r2SCAN+rVV10 gives fluorine ad-atom on a single freestanding sheet of 2H-phase WSe₂ a thermodynamically stable charge state with the Fermi level at mid-gap of -1 e.

r2SCAN+rVV10 gives N on S's site in free-standing monolayer MoS2 (2H) under 2% biaxial tension a thermodynamically stable charge state with the Fermi level at mid-gap of 0.00 e.

dielectric-dependent range-separated hybrid r2SCAN gives Mo-site Ti paired with a neighbouring Se vacancy in free-standing ML 2H-MoSe₂ a thermodynamically stable charge state with the Fermi level at mid-gap of -1 e, a maximum stable charge state of 1 e and a most negative thermodynamically stable charge of -2 e.

rev-vdW-DF2 predicts that S substituting for W in free-standing monolayer 2H-WS₂ has a thermodynamically stable charge state with the Fermi level at mid-gap of 0.00 e.

rev-vdW-DF2 gives W_ad on free-standing ML h-BN a thermodynamically stable charge state with the Fermi level at mid-gap of 0.00 e.

HSE06 gives Se substituting for Te in free-standing monolayer 2H-MoTe₂ a thermodynamically stable charge state with the Fermi level at mid-gap of 0.00 e and an only thermodynamically stable charge state of 0.00 e.

HSE06 predicts that a vacancy of Pt beside a vacancy of Se in free-standing monolayer 1T-PtSe2 has a thermodynamically stable charge state with the Fermi level at mid-gap of 0.00 e, a maximum stable charge state of 1 e and a most negative thermodynamically stable charge of -1 e.

rev-vdW-DF2 predicts that N on an outer site of S in free-standing monolayer TiS3 has a thermodynamically stable charge state with the Fermi level at mid-gap of -1 e.

r2SCAN+rVV10 gives interstitial Mo inside the layer in free-standing monolayer MoSSe (Janus 2H) a thermodynamically stable charge state with the Fermi level at mid-gap of 0.00 e.

rev-vdW-DF2 gives P substituting for Te in free-standing monolayer 2H-WTe₂ a thermodynamically stable charge state with the Fermi level at mid-gap of -1 e.

r2SCAN+rVV10 gives a single potassium atom adsorbed on a suspended InSe monolayer a thermodynamically stable charge state with the Fermi level at mid-gap of 1 e.

dielectric-dependent range-separated hybrid r2SCAN predicts that 1T-ZrSe₂ (monolayer, free-standing), defect: Zr adatom (remark: a further charge may be stable) has a thermodynamically stable charge state with the Fermi level at mid-gap of 1 e, a maximum stable charge state of 2 e and a most negative thermodynamically stable charge of -2 e.

rev-vdW-DF2 gives an adatom of S on free-standing monolayer 1T-HfS2 a thermodynamically stable charge state with the Fermi level at mid-gap of 0.00 e.

r2SCAN+rVV10 gives O_P in single-layer phosphorene without substrate a thermodynamically stable charge state with the Fermi level at mid-gap of 0.00 e.

rev-vdW-DF2 predicts that free-standing GaS monolayer with Si at the Ga site has a thermodynamically stable charge state with the Fermi level at mid-gap of 1 e.

rev-vdW-DF2 gives O substituting for S in free-standing monolayer 1T-ZrS₂ a thermodynamically stable charge state with the Fermi level at mid-gap of 0.00 e.

r2SCAN+rVV10 predicts that a single Zr-for-Cl substitution in a free-standing monolayer of beta-ZrNCl (remark: a further charge may be stable) has a thermodynamically stable charge state with the Fermi level at mid-gap of 2 e.

rev-vdW-DF2 predicts that sulfur substituting for germanium in a free-standing black-phosphorus-like puckered GeS monolayer has a thermodynamically stable charge state with the Fermi level at mid-gap of 0.00 e.

dielectric-dependent range-separated hybrid r2SCAN predicts that an adsorbed Ti atom on an isolated single layer of 2D arsenic in the buckled honeycomb phase has a thermodynamically stable charge state with the Fermi level at mid-gap of 0.00 e, a maximum stable charge state of 1 e and a most negative thermodynamically stable charge of -1 e.

r2SCAN+rVV10 gives Ga substituting for Sn in free-standing monolayer 1T-SnS₂ a thermodynamically stable charge state with the Fermi level at mid-gap of -1 e.

HSE06 predicts that free-standing BiOCl monolayer with Sn at the Bi site has a thermodynamically stable charge state with the Fermi level at mid-gap of 1 e, a maximum stable charge state of 1 e and a most negative thermodynamically stable charge of -1 e.

HSE06 predicts that an adatom of Cl on free-standing monolayer 1T-SnSe2 has a thermodynamically stable charge state with the Fermi level at mid-gap of 1 e, a maximum stable charge state of 1 e and a most negative thermodynamically stable charge of -1 e.

rev-vdW-DF2 predicts that O_N(inner) in freestanding 1L WSi₂N₄ has a thermodynamically stable charge state with the Fermi level at mid-gap of 1 e.

r2SCAN+rVV10 gives a vacancy of W in free-standing monolayer WSSe (Janus 2H) a thermodynamically stable charge state with the Fermi level at mid-gap of 0.00 e.